First-principles data

According to r2SCAN+rVV10, the nickel molybdenum telluride NiMo$_{3}$Te$_{4}$ (P1) has a magnetic moment per atom of 0.00 μ_B/atom.
According to r²SCAN, W$_{3}$Nb$_{3}$CaNaO$_{18}$ (P$\bar{3}$m1) has a crystal density of 5.59 g cm⁻³, a formation energy with respect to competing phases of 119 meV atom⁻¹ and a cohesive energy E$_{c}$ of 6.32 eV atom⁻¹.
At the GGA-PBEsol level, PtHf4N3 (P63/mmc) shows a magnetic moment per atom of 0.00 μ_B/atom.
According to r2SCAN+U, the copper iron scandium oxide CuFeSc$_{2}$O$_{6}$ (C2/m) has a largest site-resolved magnetic moment of 3.86 μB, a saturation magnetization of 0.00 T and an E(lowest non-FM order) − E(FM) of -82 meV per magnetic atom.